{"formula": "amorphous InZnO_x (In/Zn = 5/1)", "case": "O atom (bonded to 4 In; to 3 In without the defect; 2.20 Å from the defect) at an O vacancy holding one H (charge +1; as H on metal; the missing O was bonded to 4 In; nearest metals In at 2.2 Å, In at 2.3 Å, In at 2.5 Å, In at 2.7 Å and Zn at 2.9 Å)", "xc": "r2SCAN", "remark": "not checked against measurements; a learned potential made the glass; without the cell's charged background, about 0.2 eV higher per unit of positive charge; with the core hole its sign may differ", "initial-state O 1s binding energy relative to the average for oxygen in the defect-free film [eV]": 0.33, "O 1s binding energy shift in the initial-state approximation, relative to the same atom without the defect [eV]": 0.25}
{"formula": "thermal Ru ALD (precursor: Ru(TMM)(CO)3, first reactant: O2, second reactant: H2, substrate: Ru(0001))", "case": "doses: 10 Pa for 2 s then 100 Pa for 10 s then 100 Pa for 10 s, with 5 s purges, tmm: trimethylenemethane", "xc": "a mean-field microkinetic model on rev-vdW-DF2 (worse than guessing on published processes)", "remark": "this model missed its lab check; the model has no sink for the precursor's carbon, so any that stays limits growth; the precursor may go on decomposing, so the real window may end far lower; the film may be impure", "minimum temperature of the ALD window, scanned from 50 to 400 °C [°C]": 100}
{"formula": "a-In2O3", "case": "H atom (neighbours In at 1.81 Å (which has 5 O), In at 2.14 Å (5 O); nearest O at 2.76 and 2.82 Å) at an O vacancy holding one H (charge +1; as H on metal; the missing O was bonded to 3 In; nearest metals In at 1.9 Å, In at 2.3 Å, In at 2.4 Å, In at 3.4 Å and In at 4.0 Å)", "xc": "HSE06 on r2SCAN geometries", "remark": "such values missed their lab check, which had only other elements; a learned potential made the glass", "NQCC C_Q for ²H [MHz]": 0.047, "quadrupolar asymmetry parameter ηQ": 0.43}
{"formula": "amorphous In-Ga-Zn oxide (In:Ga:Zn = 2:1:2)", "case": "O atom (neighbours Zn at 1.95 Å (which has 4 O), In at 2.08 Å (5 O), Ga at 2.15 Å (5 O), Zn at 2.18 Å (5 O)), defect-free, quenched sample 2", "xc": "LAK ΔSCF on r2SCAN geometries", "remark": "not checked against measurements; a learned potential made the glass", "core-electron binding energy shift ΔCEBE of O 1s from the O mean in the defect-free film [eV]": -0.72}
{"formula": "wurtzite aluminium nitride", "case": "Sn_Al defect, charge +1, atom: Al with 4 N at 1.87 to 1.91 Å, 3.1 Å from the defect", "xc": "HSE06 ΔSCF on r2SCAN geometries", "remark": "such values missed their lab check, which had only other elements", "Al 2p binding energy shift with respect to the pristine bulk [eV]": 0.53}
{"formula": "lanthanum-doped Hf0.5Zr0.5O2 in the polar Pca2_1 phase, La on 6.25% of cation sites with compensating V_O on 1.56% of O sites", "case": "stress-free, one quasi-random Hf15Zr15La2O63 cell, uniform polarization reversal with oxygen crossing the cation planes, through Pbcm", "xc": "r2SCAN", "remark": "not checked against measurements", "polarization switching barrier [meV per formula unit]": 146.6, "energy of the switched state relative to the initial state, with the dopant sites unchanged [meV per formula unit]": 6.1, "ferroelectric polarization Ps along c, half of the total reversal 2P_s [μC cm⁻²]": 66.7}
{"formula": "Ir(CH2CHCH2)(CH2CHCH) adsorbed on the Ir (211) facet", "xc": "RPBE//rev-vdW-DF2", "remark": "the same calculation in rev-vdW-DF2 missed its lab check", "formation energy relative to Ir(s), CH4(g) and H2(g) [eV]": 5.64}
{"formula": "β-ZrF4(100) with one additional formula unit of ZrF4", "case": "reaction Zr(PMe3)* + 4 F* → ZrF4(PMe3)(g) at the added Zr atom (originally bonded to 6 F), 1.54 nm² cell", "xc": "RPBE//r2SCAN+rVV10", "remark": "not checked against measurements; a state may be metastable", "energy change on desorption of the etch product [eV]": -0.12}
{"formula": "Ga0.75Sc0.25N in the flat-layer P6_3/mmc-type hexagonal structure (planarity imposed), 8.33% of cation sites occupied by Gd", "case": "stress-free, one quasi-random Ga32Sc12Gd4N48 cell", "xc": "r2SCAN", "remark": "not checked against measurements", "energy relative to the wurtzite phase [meV per formula unit]": 239.3}
{"formula": "cyclo[C(CCH3)CHCHCHCH] adsorbed on Si-terminated CoSi2(111)", "xc": "rev-vdW-DF2", "remark": "this method missed its lab check", "formation energy referenced to gas-phase CH4 and H2 [eV]": 7.38}
{"formula": "CH3CHO adsorbed on Al/Rh-terminated RhAl(110)", "xc": "rev-vdW-DF2", "remark": "this method missed its lab check on binding energies", "Gibbs adsorption energy within the harmonic approximation at 200 °C and 10 Pa [eV]": 0.33, "Gibbs adsorption energy within the harmonic approximation at 300 °C and 10 Pa [eV]": 0.60, "Gibbs adsorption energy within the harmonic approximation at 400 °C and 10 Pa [eV]": 0.87}
{"formula": "Zn_Si in NiSi(111) (Ni/Si-terminated, site depth 0.3 Å)", "case": "axes b < a < c", "xc": "RPBE on rescaled rev-vdW-DF2 geometries", "remark": "the same calculation in rev-vdW-DF2 missed its lab check on pure metals", "E_sub (Zn replacing Si, solid Zn and Si as references) [eV]": 0.23, "segregation energy E_seg with respect to the same type of site at a depth of 4.9 Å (negative if this site is favoured) [eV]": -0.39}